DFT results

1. CsSn2Cl5 in I4/mcm: r2SCAN+rVV10 mean electron mass 0.57 electron masses
2. Pd2Pt5B2 in P-1: r²SCAN mean Bader charge (Pd) 0.08 e, mean Bader charge (Pt) -0.29 e, mean Bader charge (B) 0.65 e
3. PbFeO(BO3) in Pnma: r2SCAN+U shifted to the HSE06 gap refractive index at 589 nm (along a) 2.08, refractive index at 589 nm (along b) 2.25, refractive index at 589 nm (along c) 2.21
4. PbTeF6 in P21/c: r²SCAN bulk over shear modulus 1.57, longitudinal sound speed 2.75 km/s, transverse sound speed 1.61 km/s, mean sound speed 1.79 km/s, Debye temperature 214 K, minimum lattice thermal conductivity 0.54 W/(m K)
5. EuAg2Al3 in P6/mmm: r²SCAN mean interband ε2 from 800 to 2500 nm 32
6. Mg3Ta6O11 in P-3m1: r²SCAN mean Bader basin volume (Mg) 5.1 Å³, mean Bader basin volume (Ta) 11.9 Å³, mean Bader basin volume (O) 13.6 Å³
7. YPtIn in P-62m: r²SCAN elastic constant (C11) 157 GPa, elastic constant (C12) 89.8 GPa, elastic constant (C13) 97.4 GPa, elastic constant (C33) 117 GPa, elastic constant (C44) 50.1 GPa
8. C10H16ClNO4 in P21/m: r2SCAN+rVV10 field gradient Vzz (N) 2.01 ×10²¹ V/m², field gradient's asymmetry (N) 0.18, quadrupole coupling size (N) 0.993 MHz, highest NQR line (N) 0.790 MHz, field gradient Vzz (Cl) -0.79 ×10²¹ V/m², field gradient's asymmetry (Cl) 0.12
9. CaScHf2N4 in Imma: r²SCAN absorption of a small sphere in water (400 to 700 nm) 3.9 μm²/μm³, absorption of a small sphere in water (700 to 1350 nm) 34 μm²/μm³
10. La2Ni3RuSb4 in P-4m2: r²SCAN plasma frequency 3.26 eV, rms Fermi velocity 4.32 ×10⁵ m/s, resistivity times mean free path 22.2 ×10⁻¹⁶ Ω m², lowest plasma frequency 2.57 eV, highest plasma frequency 3.55 eV, resistivity times mean free path along best axis 18.6 ×10⁻¹⁶ Ω m²
11. VMo2B4 in Immm: r²SCAN plasma frequency 4.92 eV, rms Fermi velocity 5.01 ×10⁵ m/s, resistivity times mean free path 11.0 ×10⁻¹⁶ Ω m², lowest plasma frequency 4.62 eV, highest plasma frequency 5.24 eV, resistivity times mean free path along best axis 10.3 ×10⁻¹⁶ Ω m²
12. HfZr3C2Sb2 in P3m1: r²SCAN shear modulus 59.8 GPa, Young's modulus 158 GPa, Poisson ratio 0.32, density 8.36 g/cm³, hydrostatic bulk modulus 145 GPa, universal anisotropy index 1.8
13. NiGa2VO6 in C2/c: r2SCAN+U electrons per atom (filled shells, Ni 3d) 8.2, band centre from the valence band top (filled shells, Ni 3d) -2.79 eV, electrons per atom (filled shells, Ga 4s) 0.5, band centre from the valence band top (filled shells, Ga 4s) -6.61 eV, electrons per atom (filled shells, Ga 4p) 0.7, band centre from the valence band top (filled shells, Ga 4p) -4.53 eV
14. NiMnS3 in R-3: r²SCAN elastic constant (C15) 4.9 GPa
15. La4Au3Sn in Pmm2: r²SCAN net spin moment (with spin-orbit coupling) 0.15 μB per formula unit
16. Sc2Co2Si2C in C2/m: r²SCAN interband ε2 (3 eV) 13, interband ε2 (5 eV) 9.0
17. Th5AsS4 in Immm: r²SCAN resistivity times mean free path along worst axis 13.4 ×10⁻¹⁶ Ω m²
18. MgRhSi in Pnma: r²SCAN plasma frequency 4.39 eV, rms Fermi velocity 5.55 ×10⁵ m/s, resistivity times mean free path 14.9 ×10⁻¹⁶ Ω m², lowest plasma frequency 3.57 eV, highest plasma frequency 5.47 eV, resistivity times mean free path along best axis 10.1 ×10⁻¹⁶ Ω m²
19. C14H22N8O12 in P-1: r2SCAN+rVV10 electron density of states mass 7.7 m_e, effective density of conduction states at 300 K 5.3e+20 per cm³, distance to the next conduction band 0.07 eV, hole mass 43 m_e, hole density of states mass 16 m_e, effective density of valence states at 300 K 1.7e+21 per cm³
20. SrCa3IrO6 in C2: r²SCAN mean Bader charge (Sr) 1.58 e, mean Bader charge (Ca) 1.56 e, mean Bader charge (Ir) 1.59 e, mean Bader charge (O) -1.31 e
21. CrPd4Au2 in P1: r²SCAN largest spin moment within a sphere 3.48 μB
22. Pd4Pt4Al in I4/mmm: r²SCAN electrons per atom (filled shells, Pd 4d) 9.3, band centre from the Fermi level (filled shells, Pd 4d) -2.86 eV, electrons per atom (filled shells, Pt 5d) 9.0, band centre from the Fermi level (filled shells, Pt 5d) -3.26 eV, electrons per atom (filled shells, Al 3p) 2.1, band centre from the Fermi level (filled shells, Al 3p) -4.69 eV
23. NbCrRuZn in F-43m: r²SCAN colour CIELAB (L*) 77, colour CIELAB (a*) 4, colour CIELAB (b*) -1, colour CIELAB (C*) 5
24. Ag4MnSe4 in I-42m: r²SCAN field gradient Vzz (Mn) -0.93 ×10²¹ V/m², field gradient's asymmetry (Mn) 0.00, quadrupole coupling size (Mn) 7.39 MHz, highest NQR line (Mn) 2.22 MHz, field gradient Vzz (Se) 5.13 ×10²¹ V/m², field gradient's asymmetry (Se) 0.09